Q: What does r²SCAN give for the RuY2F2(100) surface (I4/mmm) (12.2 Å film)?
A: The surface energy is 1.3 J m-2.

Q: What does HSEsol give for the NbTi2Ge2(100) surface (P4/mbm) (13.6 Å film) (remark: doubtful: it includes the strain energy of another functional's geometry)?
A: The surface energy is 2.8 J m-2.

Task: estimate the r²SCAN result for the Bi2CuY(100) surface (P4/nmm) (9.0 Å film).
Answer: surface energy 0.7 J m-2

Task: estimate the HISS+SOC result for the AlBiO3(001) surface (Pcca) (19.6 Å film) (remark: doubtful: it includes the strain energy of another functional's geometry).
Answer: surface energy 1.9 J m-2

Q: What does PBEsol give for the ordered Mg0.5Zn0.5Se0.75Te0.25(010) surface (Cm) (6.3 Å film)?
A: The surface energy is 0.4 J m-2.

Q: What does r2SCAN+SOC give for the (100) surface of AuAg2SiSe4 (I-42m) (14.4 Å film) (remark: doubtful: it includes the strain energy of another functional's geometry)?
A: The surface energy is 0.3 J m-2.

Task: estimate the MS-B86bl result for the Ag3KTe2(110) surface (C2/m) (4.3 Å film) (remark: doubtful: it includes the strain energy of another functional's geometry).
Answer: surface energy 0.2 J m-2

Q: What does MACE-MPA-0 (machine-learned potential) give for the (11-20) surface of Hf4GaGeC2 (P-6m2) (8.2 Å film)?
A: The surface energy is 2.0 J m-2.

Task: estimate the r²SCAN result for the L21 SnPd2Hf(110) surface (4.6 Å film).
Answer: surface energy 1.3 J m-2

Task: estimate the EAM (force field) result for the CuAgCo2(11-20) surface (R-3m) (7.7 Å film).
Answer: surface energy 1.5 J m-2

Task: estimate the HSE06 result for the monoclinic Cu2SiS3(010) surface (11.0 Å film) (remark: doubtful: it includes the strain energy of another functional's geometry).
Answer: surface energy 0.4 J m-2

Task: estimate the HSE06 result for the PtTa(110) surface (P4/nmm) (14.2 Å film) (remark: doubtful: it includes the strain energy of another functional's geometry).
Answer: surface energy 2.3 J m-2

Q: What does HSE06 give for the wolframite-type MoFeO4(110) surface (7.1 Å film) (remark: doubtful: it includes the strain energy of another functional's geometry)?
A: The surface energy is 1.4 J m-2.

Task: estimate the r²SCAN result for the MnCrV4(110) surface (P4/mmm) (8.1 Å film).
Answer: surface energy 3.1 J m-2

Task: estimate the PET-OMat-S (machine-learned potential) result for the Al2AgMgSr(010) surface (Imm2) (4.5 Å film).
Answer: surface energy 0.7 J m-2

Task: estimate the rev-vdW-DF2 result for the GaCu2PtSc4(10-10) surface (R-3m) (6.6 Å film) (remark: doubtful: it includes the strain energy of another functional's geometry).
Answer: surface energy 1.6 J m-2